DFT results

Task: estimate the r2SCAN+rVV10 result for CsRbPb2Sb2 (space group P3m1).
Answer: V_zz at the Cs nucleus -6.42 ×10²¹ V/m², asymmetry parameter of the electric field gradient at Cs 0.00, unsigned quadrupole coupling constant (QCC) of Cs 0.533 MHz, highest NQR transition frequency for Cs 0.114 MHz, V_zz at the Rb nucleus -1.82 ×10²¹ V/m² and asymmetry parameter of the electric field gradient at Rb 0.00

Task: estimate the r2SCAN result for AgGeNbO5 (space group C2/c).
Answer: average atomic basin volume of silver from Bader analysis 18.8 Å^3, average atomic basin volume of germanium from Bader analysis 7.8 Å^3, average atomic basin volume of niobium from Bader analysis 8.8 Å^3 and average atomic basin volume of oxygen from Bader analysis 13.9 Å^3

Q: What does r2SCAN+rVV10 give for RbCuIrCl6 (space group C2)?
A: The closest Cu–Cl contact distance is 2.33 angstrom, the closest Ir–Cl contact distance is 2.33 angstrom and the closest Rb–Cl contact distance is 3.22 angstrom.

Q: What does r2SCAN give for CoIn4 (space group #229)?
A: The reflectivity for light of wavelength 450 nm is 68 %, the reflectivity for light of wavelength 550 nm is 59 %, the reflectivity for light of wavelength 633 nm is 52 % and the reflectivity for light of wavelength 650 nm is 53 %.

Task: estimate the r2SCAN result for V4WRh (space group #12).
Answer: Fermi-level DOS including spin-orbit effects 0.57 per eV per atom and atomisation energy per atom including spin-orbit effects 5.48 eV per atom

Q: What does r2SCAN give for Nb2V2C3 (space group #12)?
A: The mean Bader charge on niobium atoms is 1.56 e, the mean Bader charge on vanadium atoms is 1.23 e and the mean Bader charge on carbon atoms is -1.86 e.

Task: estimate the r2SCAN result for Ti3Pd4Al2 (space group #12).
Answer: C46 -16.9 GPa

Q: What does r2SCAN+U give for Ba2Ni(OH)6 (space group P21/c)?
A: The bulk modulus B_0 is 44 GPa.